Computed values

r2SCAN gives CaIrGa2Al2 (space group Pmma) a g(E_F) of 0.21 per eV per atom.
r2SCAN gives CaAu (space group Pnma) a g(E_F) of 0.48 per eV per atom.
r2SCAN predicts that CaCo2Ga (space group R-3m) has a g(E_F) of 0.37 per eV per atom.
r2SCAN predicts that Rh5In2As (space group Pbam) has a g(E_F) of 0.74 per eV per atom.
r2SCAN+rVV10 predicts that Tl3Sc2CrTe6 (space group C2/m) has a g(E_F) of 0.11 per eV per atom.
r2SCAN predicts that Gd3GaN (space group Pm-3m) has a g(E_F) of 0.31 per eV per atom.
r2SCAN gives Nb8Al (space group Fmmm) a g(E_F) of 0.94 per eV per atom.
r2SCAN gives SrMn2PN2 (space group P21) a g(E_F) of 0.18 per eV per atom.
r2SCAN predicts that Sc6GeAs2Te3 (space group C2/m) has a g(E_F) of 0.40 per eV per atom.
r2SCAN gives Mg2PtZn (space group I-4m2) a g(E_F) of 0.24 per eV per atom.
r2SCAN predicts that Mg2ZnIn2 (space group Amm2) has a g(E_F) of 0.38 per eV per atom.
r2SCAN predicts that Sc3Ni2Zn4 (space group C2/m) has a g(E_F) of 0.57 per eV per atom.